compound; case; method; remark; initial-state oxygen 1s core-electron binding energy minus its mean value in the film without defects [eV]; initial-state ΔBE(O 1s) vs. the same atom without the defect [eV]
non-crystalline InGaZnO4; "O atom (bonded to 2 In and 1 Ga; 2.86 Å from the defect) at interstitial H (charge +1; as a hydroxyl; nearest metals Zn at 2.5 Å, Ga at 2.5 Å, In at 2.6 Å, In at 3.4 Å and In at 3.4 Å)"; r2SCAN meta-GGA; "not checked against measurements; a learned potential made the glass; without the cell's charged background, about 0.2 eV higher per unit of positive charge; with the core hole its sign may differ"; -0.23; 0.08